First-principles data

At the r2SCAN+rVV10 level, the reaction Mo(CO)6 → Mo(CO)5* + CO* at a full inhibitor layer of trichloro(propyl)silane (bound by Si(nPr)Cl3 → SiC3H7* + 3 Cl*; 1.3 per nm²) on bare (110) face of tungsten (1.48 nm² surface unit cell) (remark: not checked against measurements; an unconfirmed saddle; the inhibitors move aside, over an unknown barrier) shows an ETS relative to the separated reactants of -3.11 eV, an activation barrier relative to the adsorbed state of 0.40 eV and a TS energy on the inhibited surface relative to that on the uninhibited surface, each at its best site of 2.49 eV. According to r2SCAN+rVV10, the reaction Si-O + H2 → Si-H + H-O of one molecule with one Si-O bond in P-doped amorphous SiO2 (PSG) with eight Si atoms for every P atom (simulation cell Si32P4O74) (for one representative 1.63 Å Si–O bond, attacked Si coordinated by 4 O, leaving O by 2 Si, Si–O–Si angle 130°) (remark: barely checked against measurements; the glass is a bond-switching model; probably about 0.2 eV too low, to judge by coupled cluster on molecules) has an energy of the transition state with respect to the separated reactants (free molecule and glass) of 2.68 eV and an E_act with respect to the molecule's most favorable state next to the bond of 2.79 eV. At the HSE06-D3(BJ)//r2SCAN+rVV10 level, the reaction [C2H3O2]H* + Ru(EtCp)2 → [C2H3O2]Ru(EtCp)* + EtCpH (Ru(EtCp)2 = bis(ethylcyclopentadienyl)ruthenium) at a full inhibitor layer of acetic acid (bound by AcOH + OH* → C2H3O2* + H2O; 3.9 per nm²) on a-Ta2O5 with an OH site density of 4.7 sites/nm² (1.27 nm² surface unit cell) (remark: not checked against measurements; one patch of a glass that a learned potential made; the reference layer relaxed to a lower form; the slab has a lower form) shows an ETS relative to the separated reactants of 0.84 eV, an activation barrier relative to the adsorbed state of 1.75 eV, a reaction energy before product desorption, relative to the separated reactants of 0.37 eV and a ΔEr for non-interacting reactants going to non-interacting products of 1.07 eV. According to rev-vdW-DF2//r2SCAN+rVV10, the reaction Ru(tmm)(CO)3 → Ru(tmm)(CO)2* + CO* (Ru(tmm)(CO)3 = tricarbonyl(trimethylenemethane)ruthenium) at a full inhibitor layer of butanethiol (bound by BuSH → C4H9S* + ½ H2; 6.1 per nm²) on bare (0001) face of cobalt (1.47 nm² surface unit cell) (remark: not checked against measurements; other bonds change too; the inhibitors move aside, over an unknown barrier; the top may be a constrained point on the way into the layer) has an ETS relative to the separated reactants of 6.74 eV and a TS energy on the inhibited surface relative to that on the uninhibited surface, each at its best site of 9.15 eV. According to ωB97M-V//r2SCAN+rVV10, the reaction O-H* + TaCl5 → O-TaCl4* + HCl at a full inhibitor layer of (dimethylamino)trimethylsilane (bound by SiMe3(NMe2) + H* → SiC3H9* + C2H7N; 2.8 per nm²) on a-SiO2 with an OH site density of 4.1 sites/nm² (1.45 nm² surface unit cell) (remark: not checked against measurements; one patch of a glass that a learned potential made; the slab has a lower form) has an ETS relative to the separated reactants of 1.31 eV, an activation barrier relative to the adsorbed state of 1.94 eV, a TS energy on the inhibited surface relative to that on the uninhibited surface, each at its best site of 1.81 eV, a reaction energy before product desorption, relative to the separated reactants of 0.02 eV and a ΔEr for non-interacting reactants going to non-interacting products of 0.23 eV. At the r2SCAN+rVV10 level, the reaction [C2H5S]* + HfCp(NMe2)3 → NMe2* + [C2H5S]Hf(C5H5)(NMe2)2 (HfCp(NMe2)3 = (cyclopentadienyl)tris(dimethylamido)hafnium) at a full inhibitor layer of diethyl sulfide (bound by Et2S → C2H5S* + C2H5*; 2.5 per nm²) on bare (0001) face of ruthenium (1.57 nm² surface unit cell) (remark: not checked against measurements) shows an ETS relative to the separated reactants of 2.11 eV, an activation barrier relative to the adsorbed state of 3.01 eV, a reaction energy before product desorption, relative to the separated reactants of 1.39 eV and a ΔEr for non-interacting reactants going to non-interacting products of 2.30 eV. At the r2SCAN+rVV10 level, the reaction N-H* + MoOF4 → N-MoF4(OH)* on amorphous Si3N4 with 4.3 NH2 and 4.3 NH per nm² (1.16 nm² cell) (remark: this method missed its lab check on barriers; a higher saddle may lie on the way; its edge-sharing tetrahedra may be unusually reactive; one patch of a glass that a learned potential made; the saddle may be that of another motion; the slab has a lower form) shows an ETS relative to the separated reactants of -0.23 eV. At the optB88-vdW//r2SCAN+rVV10 level, the reaction [C2H5S]* + Hf(NMe2)4 → NMe2* + [C2H5S]Hf(NMe2)3 (Hf(NMe2)4 = tetrakis(dimethylamido)hafnium) at a full inhibitor layer of ethanethiol (bound by EtSH + OH* → C2H5S* + H2O; 3.3 per nm²) on amorphous HfO2 with 6.7 OH per nm² (1.19 nm² cell) (remark: not checked against measurements; from a constrained structure, not a true saddle; one patch of a glass that a learned potential made; the products lie above the transition state) shows an ETS relative to the separated reactants of -0.35 eV. According to rev-vdW-DF2 on r2SCAN+rVV10 geometries, the reaction P-O + H2 → P-H + H-O of one molecule with one P-O bond in borophosphosilicate glass (BPSG) with 3 B and 2 P atoms per 14 Si atoms (Si28B6P4O75 cell) (for one 1.58 Å P–O bond chosen for a low-energy transition state, attacked P bonded to 4 O, leaving O bonded to 1 P and 1 Si with a bond angle of 122°) (remark: barely checked against measurements; the glass is a bond-switching model; probably about 0.2 eV too low, to judge by coupled cluster on molecules; the highest of 3 saddles; the H passes by way of another atom; a higher saddle may lie on the way) has an energy of the transition state with respect to the separated reactants (free molecule and glass) of 1.01 eV and an E_act with respect to the molecule's most favorable state next to the bond of 1.05 eV. At the r2SCAN on r2SCAN+rVV10 geometries level, the reaction Si-N + H2O → Si-OH + H-N of one molecule with one Si-N bond in amorphous Si4O5N2 (at one 1.76 Å bond picked as typical, with the attacked Si bonded to 3 O and 1 N, and the leaving N to 3 Si at angles of 111° and 119° to the bond) (remark: barely checked against measurements; a learned potential made the glass; probably about 0.2 eV too low, to judge by coupled cluster on molecules; the highest of 2 saddles) shows an energy of the transition state with respect to the separated reactants (free molecule and glass) of 1.68 eV and an E_act with respect to the molecule's most favorable state next to the bond of 1.83 eV. According to r2SCAN+rVV10, the reaction Ru(EtCp)2 → Ru(EtCp)* + EtCp* (Ru(EtCp)2 = bis(ethylcyclopentadienyl)ruthenium) at a full inhibitor layer of aniline (bound by aniline → C6H6N* + ½ H2; 5.4 per nm²) on bare (111) face of copper (1.48 nm² surface unit cell) (remark: not checked against measurements; a surface atom is drawn up, over an unknown barrier; from a constrained structure, not a true saddle) has an ETS relative to the separated reactants of 3.39 eV, an activation barrier relative to the adsorbed state of 3.87 eV and a TS energy on the inhibited surface relative to that on the uninhibited surface, each at its best site of 3.53 eV. According to rev-vdW-DF2//r2SCAN+rVV10, the reaction [C5H14NSi]* + GaMe3 → Me* + [C5H14NSi]GaMe2* (GaMe3 = trimethylgallium) at a full inhibitor layer of (dimethylamino)trimethylsilane (bound by SiMe3(NMe2) → SiC5H14N* + ½ H2; 2.0 per nm²) on bare Mo(110) (1.54 nm² cell) (remark: not checked against measurements; from a constrained structure, not a true saddle) has an ETS relative to the separated reactants of 0.36 eV and an activation barrier relative to the adsorbed state of 0.71 eV. According to PBE0-D3(BJ) on r2SCAN+rVV10 geometries, the reaction Si-C + H2O → Si-OH + H-C of one molecule with one Si-C bond in hydrogenated amorphous silicon carbonitride (SiCN:H) with 39% H (modelled as Si36N22C28H54) (at one 1.89 Å bond picked as typical, with the attacked Si bonded to 3 N and 1 C, and the leaving C to 2 H and 2 Si at angles of 107°, 110° and 115° to the bond) (remark: barely checked against measurements; the glass is a bond-switching model; probably about 0.2 eV too low, to judge by coupled cluster on molecules) has an energy of the transition state with respect to the separated reactants (free molecule and glass) of 2.50 eV and an E_act with respect to the molecule's most favorable state next to the bond of 2.91 eV. According to rev-vdW-DF2//r2SCAN+rVV10, the reaction [C5H7O2]* + MoCl5 → Cl* + [C5H7O2]MoCl4* at a full inhibitor layer of acetylacetone (enol) (bound by Hacac + OH* → C5H7O2* + H2O; 3.6 per nm²), less one molecule per cell, on amorphous Al2O3 with 7.2 OH per nm² (1.11 nm² cell) (remark: not checked against measurements; an unconfirmed saddle; one patch of a glass that a learned potential made; the slab has a lower form) has an ETS relative to the separated reactants of 0.98 eV and an activation barrier relative to the adsorbed state of 1.60 eV. According to PBE0-D3(BJ) on r2SCAN+rVV10 geometries, the reaction Si-CH3 + HCl → Si-Cl + CH4 of one molecule with one Si-CH3 bond in Si27C18O45H54 model of porous organosilicate glass (SiCOH) with two methyls for every three silicon atoms (for one 1.84 Å Si–C bond selected for low product energy, attacked Si coordinated by 3 O and 1 C, leaving C by 3 H and 1 Si, at 110°, 111° and 111° to the breaking bond) (remark: barely checked against measurements; the glass is a bond-switching model; probably about 0.2 eV too low, to judge by coupled cluster on molecules) has an energy of the transition state with respect to the separated reactants (free molecule and glass) of 1.71 eV and an E_act with respect to the molecule's most favorable state next to the bond of 2.14 eV. At the r2SCAN+rVV10 level, the reaction [C4H7O]* + Hf(NMe2)4 → NMe2* + [C4H7O]Hf(NMe2)3* (Hf(NMe2)4 = tetrakis(dimethylamido)hafnium) at a full inhibitor layer of butanal (bound by butanal → C4H7O* + H*; 3.8 per nm²), less one molecule per cell, on bare C54-TiSi2(001) (1.57 nm² cell) (remark: not checked against measurements; an unconfirmed saddle; the slab has a lower form) shows an ETS relative to the separated reactants of -0.02 eV and an activation barrier relative to the adsorbed state of 0.99 eV. According to optB88-vdW//r2SCAN+rVV10, the reaction MoOF5* + H2 → MoHOF4* + HF on amorphous TiO2 with 4.1 OH per nm², carrying the product of O-H* + MoF6 → O-MoF5* + HF (with that O pulled off the surface in the product's settled form) (1.46 nm² surface unit cell) (remark: not checked against measurements; one patch of a glass that a learned potential made; the precursor's own reaction is doubtful; the reference surface relaxed to a lower form; the surface rearranged as it relaxed) has an ETS relative to the separated reactants of 1.49 eV, a reaction energy before product desorption, relative to the separated reactants of 1.09 eV, a ΔEr for non-interacting reactants going to non-interacting products of 1.54 eV, a reaction energy including product desorption, relative to the separated reactants, with the surface annealed of 1.41 eV and a by-product desorption energy of 0.45 eV. At the optB88-vdW//r2SCAN+rVV10 level, the reaction MoO2Cl2 → MoO2Cl* + Cl* at a full inhibitor layer of diethyl sulfide (bound by Et2S → C2H5S* + C2H5*; 2.2 per nm²), less one molecule per cell, on bare TiN(100) (1.78 nm² cell) (remark: not checked against measurements; from a constrained structure, not a true saddle) shows an ETS relative to the separated reactants of -2.85 eV, an activation barrier relative to the adsorbed state of 1.18 eV and a TS energy on the inhibited surface relative to that on the uninhibited surface, each at its best site of 0.63 eV. At the rev-vdW-DF2 on r2SCAN+rVV10 geometries level, the reaction Si-O + NH3 → Si-NH2 + H-O of one molecule with one Si-O bond in carbon-doped oxide (SiCOH) with one CH3 for every three Si (amorphous Si30C10O55H30 model) (for one representative 1.61 Å Si–O bond, attacked Si coordinated by 4 O, leaving O by 2 Si, Si–O–Si angle 132°) (remark: barely checked against measurements; the glass is a bond-switching model; probably about 0.2 eV too low, to judge by coupled cluster on molecules) shows an energy of the transition state with respect to the separated reactants (free molecule and glass) of 1.51 eV and an E_act with respect to the molecule's most favorable state next to the bond of 1.82 eV. According to HSE06-D3(BJ)//r2SCAN+rVV10, the reaction O-H* + Ru(tmm)(CO)3 → O-Ru(CO)3(tmm·H)* (Ru(tmm)(CO)3 = tricarbonyl(trimethylenemethane)ruthenium) at a full inhibitor layer of trimethoxy(propyl)silane (bound by Si(nPr)(OMe)3 + H* → SiC5H13O2* + CH4O; 2.0 per nm²), less one molecule per cell, on native oxide of tungsten, modeled as amorphous WO3 with 4.1 OH per nm² (1.46 nm² surface unit cell) (remark: not checked against measurements; an unconfirmed saddle; one patch of a glass that a learned potential made) has an ETS relative to the separated reactants of -0.01 eV, an activation barrier relative to the adsorbed state of 0.86 eV and a TS energy on the inhibited surface relative to that on the uninhibited surface, each at its best site of -0.20 eV. According to RPBE//r2SCAN+rVV10, the reaction O-GaEt2* + H2O → O-GaEt(OH)* + C2H6 (co-reactant's ligand exchange; following O-H* + GaEt3 → O-GaEt2* + C2H6; the grafted Ga is bonded to two O of the surface) on amorphous InGaZnO4 surface bearing 6.9 OH groups per nm² (surface cell area 1.16 nm²) (remark: r2SCAN+rVV10 missed its lab check on barriers; a lower path may exist; one patch of a glass that a learned potential made) has an ETS relative to separated reactants of 0.97 eV and a backward barrier from the adsorbed products of 1.89 eV. At the rev-vdW-DF2 on r2SCAN+rVV10 geometries level, the reaction Si-O + H2 → Si-H + H-O of one molecule with one Si-O bond in HfSiO4 with an amorphous structure (attack on Si bonded to 4 O, cleaving one 1.6 Å bond to O that bridges 2 Si at 130°, site chosen for low product energy) (remark: barely checked against measurements; a learned potential made the glass; probably about 0.2 eV too low, to judge by coupled cluster on molecules; the search is unsure in glasses with a metal; the attacked bond doesn't fully break) shows an energy of the transition state with respect to the separated reactants (free molecule and glass) of 1.65 eV and an E_act with respect to the molecule's most favorable state next to the bond of 1.65 eV. At the PBE0-D3(BJ) on r2SCAN+rVV10 geometries level, the reaction Si-F + H2 → Si-H + HF of one molecule with one Si-F bond in fluorosilicate glass (SiOF) with 7% F (modelled as Si36F8O68) (at one 1.59 Å bond picked as typical, with the attacked Si bonded to 1 F and 3 O, and the leaving F to 1 Si) (remark: barely checked against measurements; the glass is a bond-switching model; probably about 0.2 eV too low, to judge by coupled cluster on molecules) shows an energy of the transition state with respect to the separated reactants (free molecule and glass) of 2.58 eV and an E_act with respect to the molecule's most favorable state next to the bond of 2.69 eV. At the rev-vdW-DF2 on r2SCAN+rVV10 geometries level, the reaction Si-O + H2O → Si-OH + H-O of one molecule with one Si-O bond in ZrSiO4 with an amorphous structure (at a 1.64 Å scissile bond chosen as representative, where the attacked silicon has 4 O ligands and the leaving oxygen binds 1 Si and 2 Zr at 113° and 132° to the bond) (remark: barely checked against measurements; a learned potential made the glass; other bonds change too; probably about 0.2 eV too low, to judge by coupled cluster on molecules; the search is unsure in glasses with a metal; the highest of 3 saddles; the H passes by way of another atom; a higher saddle may lie on the way) shows an energy of the transition state with respect to the separated reactants (free molecule and glass) of 1.26 eV.